Simulation summary

We ran r2SCAN+rVV10 on the perovskite compound PbZrO$_3$ (unstressed R3c structure, pseudo-cubic axes ordered a ≤ b ≤ c) (remark: not checked against measurements) and found that its average a-axis polar displacement of zirconium atoms is 0.127 angstrom, its average polar displacement of Zr along b is 0.127 angstrom and its mean Zr polar displacement ⟨u$_c$⟩ is 0.127 angstrom.

We ran DFT-PBEsol on Ca-substituted perovskite BaZrO$_3$ (6 Ca on Ba sites per 8 formula units) (1 SQS cell, unstressed, sp. gr. P42mc, a$_{pc}$ ≤ b$_{pc}$ ≤ c$_{pc}$) (remark: not checked against measurements; the perovskite cell's tilts and polarity may come from its cation order; includes local shifts around the defects) and found that its average a-axis polar displacement of zirconium atoms is 0.078 angstrom, its average polar displacement of Zr along b is 0.000 angstrom and its mean Zr polar displacement ⟨u$_c$⟩ is 0.000 angstrom.